Simulation summary

PET-OMat-S (machine-learned potential) gives CdSn3O4 (space group Pm-3m) (remark: without LO-TO splitting) a highest Γ-point phonon frequency of 174 cm⁻¹. vdW-DF-cx gives AlBNSb (space group Cm) (uniaxial strain ∥ [010]: -1.5%) a V/N of 15.8 Å³/atom. PBE+D3(BJ) gives MoSeTe (space group P-6m2) ((0001) plane strained biaxially by +1%) a m_e* of 0.69 mₑ. DFT-PBE gives β-lead fluoride a m_e* of 0.68 mₑ. DFT-r2SCAN gives MoNbS4 (space group Cmmm) a DOS near E_F (about ±0.2 eV) of 0.653 states/eV per atom. DFT-PBEsol gives rock-salt lead sulfide a theoretical density of 7.758 g cm⁻³, a mean distance to the closest neighbouring atom of 2.947 angstrom, a cell length a of 5.895 angstrom and a S-site bond length averaged over the 6 nearest neighbours of 2.947 angstrom. As measured, it has a density of 7.6 g/cm³ (cubic, 298 K) and a = 5.936 Å (galena). DFT-PBE predicts that delta′-niobium nitride (space group P6_3/mmc) has an enthalpy of formation of -1.11 eV per atom. When NbN (phase not stated) is measured, the formation enthalpy is -59 kcal/mol (298 K). PBE0@PBE gives LaYAl2O6 (space group P4/mmm) (5 GPa) a calculated E_g of 5.64 eV. DFT-PBEsol gives ordered Sn0.0625Ge0.3125Si0.625 (space group P1) (uniaxial strain ∥ [010]: -1.2%) an elastic strain energy of 1.400 meV atom⁻¹ and an axial stress under uniaxial loading (tensile positive) of -1.702 GPa. DFT-PBE gives Ga6P3As2Sb (space group Cm) (remark: doubtful: it includes the strain energy of another functional's geometry) an enthalpy of formation of -0.30 eV per atom. DFT-PBE gives Cd6ZnSTe6 (space group Cm) (-0.5% biaxial strain in the (100) plane) a m_e* of 0.07 mₑ. DFT (LDA) gives zinc chloride (space group R-3m) a calculated smallest direct gap of 4.175 eV. SevenNet-0 (machine-learned potential) gives MgCdZnO3 (space group P3m1) an elastic stiffness c44 of 45.15 GPa, a Poisson's ratio (Hill) of 0.352, a longitudinal acoustic velocity (polycrystalline average) of 6.041 km s⁻¹, a transverse elastic wave velocity in the polycrystal of 2.886 km s⁻¹ and a θ_D from elastic constants of 432.7 K. SevenNet-0 (machine-learned potential) predicts that CsCl-type CuPd ((001) plane strained biaxially by -1%) has an elastic strain energy of -0.195 meV atom⁻¹ and a direction-averaged in-plane stress σ_ip (positive for tension) of 0.242 GPa. DFT-HSE06 gives MgY2Te4 (space group P-6m2) a calculated smallest direct gap of 1.758 eV. DFT-PBE gives SbGa3N4 (space group Pm) a theoretical density of 6.089 g cm⁻³, a mean distance to the closest neighbouring atom of 1.986 angstrom, a cell length a of 5.578 angstrom, a lattice constant b of 3.240 angstrom, a c-axis lattice parameter of 5.862 angstrom and an angle β between the conventional lattice vectors a and c of 94.97 °. DFT-PBE predicts that ordered Ga0.5In0.5Sb (space group P3m1) has a bulk modulus K of 40 GPa. r2SCAN+rVV10 predicts that Re2O4Cl5 (space group P1) (+1.5% biaxial strain parallel to (001), zero out-of-plane strain) (remark: doubtful) has a m_e* of 4.56 mₑ. GW (G0W0@PBE) predicts that 4H diamond (carbon) (space group P6_3/mmc) has a calculated E_g of 5.83 eV. In experiments on C (phase not stated), the band gap is 5.48 eV (extrapolated to 0 K). WC predicts that Ag2S (space group Pn-3m) (remark: without LO-TO splitting) has a highest Γ-point phonon frequency of 385 cm⁻¹. rVV10 predicts that ordered ReS0.5Se0.75Te0.75 (space group P3m1) has a DOS near E_F (about ±0.4 eV) of 0.854 states/eV per atom. DFT-PBE gives Mn6Ni6C (space group Fd-3m) a magnetic moment of 1.69 μ_B/atom. PET-OMat-S (machine-learned potential) predicts that ordered Ga0.5Al0.5N (space group Pmc2_1) (keeping the InAlN2 lattice) has a frequency of the lowest Γ-point optical mode (negative values denote imaginary frequencies) of 141.0 cm⁻¹. DFT-HSE06 gives MnNiCl4 (space group Cmmm) a maximum local spin moment of 4.528 μB.